Task: estimate the hybrid DFT (HSE06) result for Al5N3PAs (space group R3m) (at 5 GPa).
Answer: density of states within about 0.2 eV of the Fermi level 0.076 states/eV per atom